tetragonal intermetallic Hf<sub>2</sub>PtPd (P4/mmm) | hybrid DFT (HSE06) | density of states within about 0.2 eV of the Fermi level 0.648 states/eV per atom | mean Fermi velocity 6.122 10⁵ m/s
tetragonal intermetallic ZnLaSn (P4/nmm), lattice fixed to that of MgLaSn | HISS+SOC | density of states within about 0.2 eV of the Fermi level 0.536 states/eV per atom
trigonal intermetallic BaSrZn<sub>2</sub>Sn<sub>2</sub> (P-3m1) | HSE12 (remark: doubtful: the k-mesh, or the interpolation on it, may be too coarse) | density of states within about 0.2 eV of the Fermi level 0.114 states/eV per atom
tetragonal intermetallic Hf<sub>2</sub>Zr<sub>3</sub>Ga (P4/mmm) | rSCAN | density of states within about 0.2 eV of the Fermi level 1.172 states/eV per atom
monoclinic Pt<sub>2</sub>S<sub>2</sub>SeTe (Pm), applied [010]–[100] shear of +0.75% | r²SCAN+D3(BJ) | density of states within about 0.2 eV of the Fermi level 0.176 states/eV per atom | energy relative to the unstrained cell 0.139 meV/atom | shear stress 0.272 GPa
ZrTa2Ru (P4mm) | hybrid DFT (HSE06) | density of states within about 0.2 eV of the Fermi level 0.487 states/eV per atom | mean Fermi velocity 6.592 10⁵ m/s | shear modulus (Hill average) 91.27 GPa | Young's modulus (Hill average) 236.8 GPa | elastic constant C11 336.8 GPa | elastic constant C12 148.5 GPa
hexagonal Ti<sub>5</sub>C<sub>2</sub>N<sub>3</sub> (P-6m2) | OFR2 | density of states within about 0.2 eV of the Fermi level 0.800 states/eV per atom
orthorhombic Sc<sub>3</sub>Se<sub>2</sub>S (Immm), +2% [001] uniaxial strain, lateral dimensions fixed | rSCAN | density of states within about 0.2 eV of the Fermi level 0.520 states/eV per atom
tetragonal intermetallic CaScPt<sub>2</sub>Al (I-4m2) | WC | density of states within about 0.2 eV of the Fermi level 0.549 states/eV per atom
tetragonal ordered Ta<sub>1.5</sub>Nb<sub>0.5</sub>W (P4/mmm) | rev-vdW-DF2 | density of states within about 0.2 eV of the Fermi level 0.949 states/eV per atom
tetragonal intermetallic Ti<sub>2</sub>NiAu (P4mm), -2.4% equibiaxial strain in (100) | DFT-PBEsol | density of states within about 0.2 eV of the Fermi level 0.798 states/eV per atom | mean Fermi velocity 2.832 10⁵ m/s | energy relative to the unstrained cell 9.760 meV/atom | mean in-plane stress, positive in tension -4.185 GPa
rhombohedral strontium gold germanide Sr<sub>2</sub>Au<sub>3</sub>Ge (R-3m), (0001) biaxial strain, ε<sub>∥</sub> = +1.5%, ε<sub>⊥</sub> = 0 | WC | density of states within about 0.2 eV of the Fermi level 0.411 states/eV per atom
hexagonal calcium gold antimonide CaAuSb (P6<sub>3</sub>mc) | hybrid DFT (HSE06) | density of states within about 0.2 eV of the Fermi level 0.018 states/eV per atom | shear modulus (Hill average) 28.80 GPa | Young's modulus (Hill average) 71.60 GPa | elastic constant C11 138.3 GPa | elastic constant C12 69.31 GPa | elastic constant C13 23.53 GPa
orthorhombic copper zirconium nitride CuZr<sub>3</sub>N (Pmmm) | DFT (r2SCAN) | density of states within about 0.2 eV of the Fermi level 0.650 states/eV per atom | Drude plasma energy (mean over directions) 3.944 eV | resistivity times mean free path, ρλ (mean over directions) 13.41 10⁻¹⁶ Ω m²
Mg5Pd (P4/mmm) | DFT (r2SCAN) | density of states within about 0.2 eV of the Fermi level 0.309 states/eV per atom | Drude plasma energy (mean over directions) 6.595 eV | Drude plasma energy (in the basal plane) 6.493 eV | Drude plasma energy (along c) 6.795 eV | resistivity times mean free path, ρλ (mean over directions) 12.58 10⁻¹⁶ Ω m² | resistivity times mean free path, ρλ (in the basal plane) 12.62 10⁻¹⁶ Ω m²
rhombohedral intermetallic Pd<sub>5</sub>Pb (R32) | DFT (r2SCAN) | density of states within about 0.2 eV of the Fermi level 0.647 states/eV per atom
tetragonal intermetallic Zr<sub>2</sub>Ag<sub>3</sub> (I4/mmm) | DFT (r2SCAN) | density of states within about 0.2 eV of the Fermi level 0.994 states/eV per atom | Drude plasma energy (mean over directions) 3.029 eV | Drude plasma energy (in the basal plane) 3.270 eV | Drude plasma energy (along c) 2.480 eV | resistivity times mean free path, ρλ (mean over directions) 14.63 10⁻¹⁶ Ω m² | resistivity times mean free path, ρλ (in the basal plane) 12.27 10⁻¹⁶ Ω m²
trigonal hafnium vanadium indium nitride HfVInN (P-3m1) | DFT (r2SCAN) | density of states within about 0.2 eV of the Fermi level 0.418 states/eV per atom
orthorhombic intermetallic HfPt<sub>5</sub> (Cmmm) | MS-B86bl | density of states within about 0.2 eV of the Fermi level 0.765 states/eV per atom
orthorhombic niobium ruthenium oxide NbRuO<sub>4</sub> (Cmmm) | revTPSS (remark: doubtful: the cells may be in different spin or electronic states, so their differences needn't come from the stated change) | density of states within about 0.2 eV of the Fermi level 0.659 states/eV per atom
orthorhombic intermetallic Nb<sub>2</sub>Ni (Fmmm) | DFT-PBEsol | density of states within about 0.2 eV of the Fermi level 0.813 states/eV per atom | mean Fermi velocity 4.551 10⁵ m/s | shear modulus (Hill average) 69.14 GPa | Young's modulus (Hill average) 185.9 GPa | Poisson's ratio (Hill average) 0.344 | longitudinal speed of sound in a polycrystal 5.692 km/s
rhombohedral intermetallic Sc<sub>2</sub>Au<sub>3</sub>In<sub>2</sub> (R-3m) | optB88-vdW | density of states within about 0.2 eV of the Fermi level 0.557 states/eV per atom
tetragonal intermetallic WPtAl (P4/nmm) | DFT (LDA) | density of states within about 0.2 eV of the Fermi level 0.414 states/eV per atom
tetragonal MnRb<sub>2</sub>I<sub>5</sub>Br (I4mm) | PBEsol+U | density of states within about 0.2 eV of the Fermi level 0.543 states/eV per atom | spin polarisation near the Fermi level 38.15 % | largest spin moment on one atom 4.088 μB